r²SCAN run on S2SnSr (space group P21/m), (1 1 0) surface plane, 8.8 Å thick film finished: surface energy = 0.31 J/m2
HSE run on Ca3MgPd8 (space group P1), neutral Ca vacancy (next to 4 Ca and 12 Pd), 36 atoms/cell finished: density of states within about 0.4 eV of the Fermi level = 0.391 states/eV per atom
MACE-MPA-0 (machine-learned potential) run on AlFe3Y2 (space group P63/mmc), (10-10) surface plane, 13.4 Å thick film finished: surface energy = 1.18 J/m2
GGA-PBEsol run on Hf2PtGe2 (space group C2/m), (010) surface, 8.1 Å film finished: work function = 4.54 eV
DFT-LDA run on hP12-WB2 (space group P63/mmc), Ga substituting for B (site 1 of 3), 12.5% Ga finished: density of states within about 0.4 eV of the Fermi level = 0.369 states/eV per atom
r²SCAN+rVV10 run on AlB2-type BaGa2 (space group P6/mmm), (11-20) surface, 17.5 Å film finished: work function = 3.17 eV
rev-vdW-DF2 run on Se4Ti3 (space group P63/m) (remark: doubtful: the average over energy may be far from the value at the Fermi level itself, and can even change the other way) finished: density of states within about 0.4 eV of the Fermi level = 0.625 states/eV per atom
SevenNet-l3i5 (machine-learned potential) run on O6RuSr4 (space group R-3c) finished: elastic constant C44 = 42.68 GPa, highest zone-centre vibration of the computed cell = 541.0 cm⁻¹, Poisson's ratio (Hill average) = 0.301, longitudinal speed of sound in a polycrystal = 5.231 km/s, transverse speed of sound in a polycrystal = 2.792 km/s, elastic Debye temperature = 374.8 K
GGA-PBEsol run on Ti2C, (100) film, about 10 Å thick, with Zr for the outermost Ti finished: net magnetic moment = 0.07 μB/atom
DFT-LDA run on GeSi2Sn2 (space group P1) finished: calculated gap between filled and empty levels = 0.130 eV, calculated widest gap near the Fermi level = 0.381 eV
HSE run on F6InMnV (space group P312), (11-20) surface plane, 11.0 Å thick film finished: largest spin moment on one atom = 4.445 μB
r²SCAN run on CaSb7Te6 (space group Pm), closely spaced dopants finished: shortest distance between the two Ca atoms = 4.312 Å
GGA-PBEsol run on Al5As8Bi2GaIn4 (space group C2) finished: formation energy = -0.20 eV/atom
HLE17 run on strontium peroxide (space group Cmcm), La on the Sr site, site fraction 1/12 finished: net spin moment of the cell = 1.006 μB, largest spin moment on one atom = 0.462 μB
GGA-PBEsol run on FePt3 (space group P4/mmm), Ni on the Pt site (site 2 of 2), site fraction 1/24 finished: density of states within about 0.4 eV of the Fermi level = 0.936 states/eV per atom, spin polarisation near the Fermi level = 0.45 %, largest spin moment on one atom = 3.296 μB
mBEEF run on 3R-gallium selenide, Cr on the Ga site (site 1 of 2), site fraction 1/14 (remark: doubtful: it includes the strain energy of another functional's geometry) finished: substitution energy = 1.57 eV
r²SCAN+SOC run on A15 Mo3Pt, Pd on the Mo site, dopant: Pd, 8.33% (remark: doubtful) finished: density of states within about 0.4 eV of the Fermi level = 0.814 states/eV per atom
GGA-PBEsol run on CoFe4Si, (101) film, roughly 11 angstroms thick, using the ordered phase's crystallographic axes, outermost iron atoms replaced by osmium finished: calculated band gap = 0.00 eV
TASK run on K2NaCrH6 (space group Fm-3m) finished: largest spin moment on one atom = 3.287 μB
PET-MAD-S 1.6 (machine-learned potential) run on MgPb4S4Se (space group Imm2) finished: volume = 25.7 Å³/atom
rev-vdW-DF2 run on AlCaGePt2 (space group P4/nmm) (remark: doubtful: it includes the strain energy of another functional's geometry) finished: formation energy = -0.92 eV/atom
r²SCAN+rVV10 run on In3Se4, Pb substituting for In (6-fold site) in a sheet, 1 in 12 finished: substitution energy = 0.24 eV
WC run on CoGaMo (space group F-43m), (1 1 0) surface plane, 7.9 Å thick film finished: work function = 4.49 eV
HSE run on AlNb5PtW (space group Pmm2) finished: density of states within about 0.4 eV of the Fermi level = 0.870 states/eV per atom
HSE run on Si3Sn (space group P1), neutral Si vacancy (site 5 of 6), 32 atoms/cell finished: calculated gap between filled and empty levels = 0.000 eV
r²SCAN+D3(BJ)-ATM run on monoclinic Ga2S3 (space group Cc) finished: calculated widest gap near the Fermi level = 2.327 eV, calculated gap between filled and empty levels = 2.327 eV; vs experimental value: optical gap = 3.44 eV (α, monoclinic)
PET-OMAD-S (machine-learned potential) run on Ga2YZn (space group P4/mmm), neutral Y vacancy, 32-site supercell, all Δμ = 0 relative to the elemental phases finished: formation energy = 3.10 eV
GGA-PBEsol run on AgCu2 (space group C2/m), Pt on the Ag site (13-fold site), site fraction 1/12 finished: substitution energy = -0.38 eV
TASK run on Cr2B (space group Fddd), (010) surface, 3.6 Å film finished: density of states within about 0.2 eV of the Fermi level = 0.736 states/eV per atom
r²SCAN run on Mn3Si4 (space group I4/mmm) finished: lattice constant a = 2.875 Å, lattice constant c = 18.38 Å, density = 6.059 g/cm³, mean distance to the nearest neighbour = 2.364 Å, shortest distance between two atoms = 2.315 Å
r²SCAN run on Ag2La2O5 (space group C2/m), Hg on the Ag site, site fraction 1/8 finished: density of states within about 0.4 eV of the Fermi level = 0.175 states/eV per atom
HISS run on BaMgS2 (space group Pnma), (0 0 1) surface plane, 20.7 Å thick film finished: calculated band gap = 3.57 eV